First-principles data

Within DFT-r2SCAN, CrMo2Pd6Zn3 (Cmmm) (remark: not the ground state) is found to have a density of states within about 0.4 eV of the Fermi level of 0.523 states/eV per atom, a spin polarisation near the Fermi level of 27.29 % and a largest spin moment on one atom of 3.510 μB.
the Zr-Mo-Rh compound Zr2MoRh (#123) was studied in DFT-PBEsol, where its density of states within about 0.2 eV of the Fermi level equals 0.864 states/eV per atom, its mean Fermi velocity equals 3.295 10⁵ m/s, its shear modulus (Hill average) equals 50.02 GPa, its Young's modulus (Hill average) equals 136.8 GPa, its elastic constant C11 equals 228.3 GPa and its elastic constant C12 equals 176.6 GPa.
LuSbCl6 (#5) was studied in rVV10, where its formation energy equals -1.73 eV per atom.
the Ba-Pt-In-Sn compound BaPtInSn2 (#44) (+0.8% (001) biaxial strain) was studied in DFT-PBEsol (remark: without LO-TO splitting), where its highest zone-center phonon equals 178 cm⁻¹.
Within DFT-r2SCAN, Ge3N4 (germanium nitride) (#159) is found to have a volume of 12.4 Å³ per atom.
Within r2SCAN+D3(BJ), NiO2 (nickel dioxide) (#186) (remark: without LO-TO splitting) is found to have a highest zone-center phonon of 694 cm⁻¹.
Fe6Sn3SiGe2 (Immm) was studied in DFT-r2SCAN, where its volume equals 13.1 Å³ per atom.
Within DFT-PBEsol, the Pd-Au-Ag-In compound PdAuAgIn2 (#156) is found to have a volume of 19.7 Å³ per atom.
Within PET-MAD-S 1.6 (machine-learned potential), IrSiSe (P21/c) is found to have a lowest optical phonon at the zone centre (negative if imaginary) of 99.43 cm⁻¹, a mean lattice thermal conductivity at 300 K of 23.96 W/(m K) and a mean lattice thermal conductivity at 300 K with a single isotope of each element of 24.48 W/(m K).
Within DFT-HSE06, BaWO4 (barium tungstate) (#11) is found to have a calculated band gap of 3.86 eV.
ordered Sn0.125Si0.875 (#156) (+2.4% (0001) biaxial strain) was studied in DFT-r2SCAN, where its volume equals 22.7 Å³ per atom.
C3FN (P21/m) was studied in rVV10, where its lowest optical phonon at the zone centre (negative if imaginary) equals 64.02 cm⁻¹.
the Ta-Ru-Al compound TaRu4Al3 (#123) was studied in PET-OMat-S (machine-learned potential), where its bulk modulus equals 216 GPa.
the Ti-Nb-Ru compound Ti2Nb2Ru (#166) was studied in DFT-PBEsol (remark: doubtful: the cell and its end members may not have kept one structure), where its energy of mixing from Ti4Ru and Nb4Ru in the R-3m structure equals 46.90 meV/atom.
Within DD-RSH-CAM, Sr3Ga3Ge2SbO14 (P321) is found to have a calculated band gap of 7.13 eV.
Within DFT-PBEsol, WGe (tungsten germanide) (#198) (-4.5% [111] uniaxial strain) (remark: without LO-TO splitting) is found to have a highest zone-center phonon of 322 cm⁻¹.
Cs3Ag3P2 (R-3m) was studied in DFT-r2SCAN, where its hole mass (harmonic mean over directions) equals 1.098 m_e.
the Zr-Pt-Cu compound Zr6PtCu (#200) was studied in DFT-HSE06, where its formation energy equals -0.28 eV per atom.
Within SevenNet-0 (machine-learned potential), PbGeAs2 (#122) (at the lattice parameters of CdGeAs2) (remark: without LO-TO splitting) is found to have a highest zone-center phonon of 255 cm⁻¹.
ordered Cd0.5Zn0.5Se0.25Te0.75 (#160) was studied in DFT-r2SCAN, where its lowest optical phonon at the zone centre (negative if imaginary) equals 24.68 cm⁻¹.
Within rVV10, TlGaSSe (#12) (-3% [100] uniaxial strain) (remark: without LO-TO splitting) is found to have a highest zone-center phonon of 297 cm⁻¹.
Within PET-MAD-S 1.6 (machine-learned potential), Na4BaAs2 (sodium barium arsenide) (#166) is found to have a shear modulus (Hill average) of 19.38 GPa, a Young's modulus (Hill average) of 47.04 GPa, an elastic constant C11 of 59.89 GPa, an elastic constant C12 of 16.19 GPa, an elastic constant C13 of 12.13 GPa and an elastic constant C33 of 47.99 GPa.
Within DFT-r2SCAN, the Sr-Au-Zn-Ga compound SrAuZn2Ga (#107) is found to have a density of 7.787 g/cm³, a mean distance to the nearest neighbour of 2.718 Å, a lattice constant a of 4.403 Å, a lattice constant c of 10.67 Å and a mean distance from the Sr site to its 18 nearest neighbours of 3.485 Å.
Within DFT-HSE06, anti-rutile dititanium nitride (+0.75% [110] uniaxial strain) is found to have a density of states within about 0.2 eV of the Fermi level of 0.350 states/eV per atom, an energy relative to the unstrained cell of 0.822 meV/atom and a uniaxial stress, positive in tension of 2.896 GPa.